Computed values

| Formula | Symmetry | System | Method | Remark | Result |
|---|---|---|---|---|---|
| CsMgBi | P4/nmm, tetragonal | - | DFT-PBEsol | - | softest optical mode frequency at q = 0 (negative if unstable) 46.20 cm⁻¹ |
| V2NiAu | P4/mmm | neutral Au vacancy, 32-atom cell, from the pure elements | hybrid DFT (HSE06) | doubtful: it includes the strain energy of another functional's geometry | energy of formation 2.72 eV |
| Ni5AlSe2 | I4/mmm, tetragonal | two-dimensional crystal, 1 layer | vdW-DF3-opt1 | - | near-Fermi-level density of states (DOS, window half-width ≈ 0.2 eV) 0.449 states/eV per atom |
| ScAl2Si | I-4m2, tetragonal | - | DFT-PBEsol | - | near-Fermi-level density of states (DOS, window half-width ≈ 0.2 eV) 0.343 states/eV per atom; average Fermi velocity 6.302 10⁵ m/s; polycrystalline shear modulus in the Voigt-Reuss-Hill approximation 78.31 GPa; aggregate Young's modulus Y (VRH) 185.2 GPa; elastic constant C11 171.2 GPa; elastic constant C12 78.79 GPa |
| CaPb2Br6 | - | substitutional selenium on the bromine site (next to 3 Pb) in a sheet, 1 in 18 | DFT (r2SCAN) | - | CBM depth below vacuum 6.41 eV |
| FeCoPt4Ni4 | P4mm, tetragonal | (110)-oriented surface, 5.6 Å film | hybrid DFT (HSE06) | doubtful: it includes the strain energy of another functional's geometry | specific surface energy 1.89 J m⁻² |
| Cu2Sb-type MnAlGe | P4/nmm | (100) surface, 9.6 Å film | DFT-PBEsol | - | E_vac − EF 4.64 eV |
| Sc8CN3S3 | R-3m, rhombohedral | neutral nitrogen-site vacancy, 30-atom cell, from the pure elements | DFT-PBEsol | - | energy of formation 4.42 eV |
| BeHg4Te5 | Cm | - | revTPSS | - | atomic volume 32.9 A^3/atom |
| WMo3Se6Te2 | P-6m2 | neutral W-on-Mo antisite (site 1 of 2), 36-atom cell | hybrid DFT (HSE06) | - | calculated largest gap near EF 0.972 eV; calculated occupied-unoccupied gap 0.972 eV |
| LiO2 (lithium superoxide) | Pbca, orthorhombic | - | hybrid DFT (HSE06) | - | calculated lowest direct bandgap 2.051 eV |
| Cd5Hg2Se7 | P1, triclinic | neutral mercury-on-cadmium antisite defect (site 3 of 5), 28-atom cell, from the pure elements | AM05 | doubtful: it includes the strain energy of another functional's geometry | energy of formation 0.61 eV |
| Ga2SeS | Cm, monoclinic | two-dimensional crystal, 1 layer | rVV10 | doubtful | CBM depth below vacuum 4.20 eV |
| Sc3Ta2NbC6 | C2/m, monoclinic | (010)-oriented surface, 14.3 Å film | hybrid DFT (HSE06) | doubtful: it includes the strain energy of another functional's geometry | specific surface energy 3.35 J m⁻² |
| Ga5AlN4P2 | P3, trigonal | neutral nitrogen-site vacancy (next to 1 Al and 3 Ga), 36-atom cell | DFT-PBEsol | - | calculated largest gap near EF 0.576 eV; calculated occupied-unoccupied gap 0.000 eV |
| Sb6S4Te5 | - | neutral antimony-site vacancy (site 5 of 6) in a sheet, 30-atom cell, from the pure elements | SevenNet-l3i5 (machine-learned potential) | - | energy of formation 0.80 eV |
| Cu2NiSnO4 | P2/m, monoclinic | - | DFT (LDA) | - | highest spin moment of any atom 0.000 μB |
| Au7Zn | Fm-3m, cubic | substitutional silver on the zinc site, 1 in 4 | hybrid DFT (HSE06) | - | near-Fermi-level density of states (DOS, window half-width ≈ 0.4 eV) 0.254 states/eV per atom |
| YSc3In2N6 | P3m1 | O substituting for N (site 1 of 6), 1 in 24 | hybrid DFT (HSE06) | - | calculated occupied-unoccupied gap 0.000 eV |
| RuRh2Pd | P4/mmm, tetragonal | (110)-oriented surface, 7.6 Å film | DFT-PBEsol | - | specific surface energy 2.72 J m⁻² |
| C15 RbBi2 | - | - | WC | doubtful: the k-mesh, or the interpolation on it, may be too coarse | near-Fermi-level density of states (DOS, window half-width ≈ 0.4 eV) 0.366 states/eV per atom |
| InHBr | C2/m, monoclinic | (001)-oriented surface, 13.4 Å film | HSE03 | - | CBM depth below vacuum 2.71 eV |
| ilmenite-type ZnSiO3 | R-3 | Mg substituting for Si, 1 in 14 | r2SCAN+D3(BJ) | - | total spin moment per cell 2 μB; highest spin moment of any atom 0.139 μB |
| Hf2Ti2S5Se3 | P3m1, trigonal | substitutional niobium on the hafnium site (site 1 of 2), 1 in 8 | vdW-DF3-opt2 | doubtful: it includes the strain energy of another functional's geometry | substitution energy E_sub 1.65 eV |
| FeIr2Pd | R3m | - | DFT (r2SCAN) | doubtful; without LO-TO splitting | top zone-centre optical mode 288 cm⁻¹ |
| Co8FeRu5Ni2 | I-42m, tetragonal | - | HSE12s | doubtful: it includes the strain energy of another functional's geometry | energy of mixing ΔE_mix (reference states: Co4Fe3Ni and Co4Ru3Ni, both in space group P-4m2) -86.10 meV per atom |
| K2Ag2TiSe4 | C222, orthorhombic | neutral titanium-on-silver antisite defect (site 2 of 2), 36-atom cell | PBEsol+DMFT | - | largest long-lived d-shell local moment in the paramagnetic state 0.749 μB; highest instantaneous on-site magnetic moment of the d electrons 1.583 μB |
| Mg8LaSb6 | R-3, rhombohedral | substitutional bismuth on the antimony site, 1 in 12 | DFT-PBEsol | - | substitution energy E_sub 0.38 eV |
| LaGa | Cmcm, orthorhombic | - | DFT-PBEsol | - | compression modulus 61 GPa |
| SnPtSe4 | C2/m, monoclinic | two-dimensional crystal, 1 layer | r2SCAN+rVV10 | - | hole effective mass (harmonic mean over directions) 0.415 mₑ |
| CrTi2ZrN4 | P4/mmm | neutral Ti-on-Zr antisite, 32-atom cell | DFT (r2SCAN) | doubtful | total spin moment per cell 10.72 μB |
| In4Ga2P5As | Cm, monoclinic | neutral phosphorus-site vacancy (site 5 of 5), 36-atom cell, from the pure elements | DFT (LDA) | doubtful: it includes the strain energy of another functional's geometry | energy of formation 2.90 eV |